Computed values

Crystal & Symmetry & Case & Method & Result \\
\hline
IrCo2Ni & P3m1 & +1% uniaxial strain along [1-100] & PBE & net magnetization 1.07 μ_B/atom \\
cubic RbPbI$_3$ & - & - & PBEsol & wavenumber of the lowest-lying optical phonon at the Brillouin zone centre (negative if imaginary) -32.15 cm⁻¹; optical anisotropy Δn (n$_e$ − n$_o$) 0.000 \\